Formula; System; Method; E_form [eV]
willemite-II trisilicon tetranitride; neutral vacancy on the N sublattice (VN), 28-atom cell, Si-rich; DFT (PBE); 3.42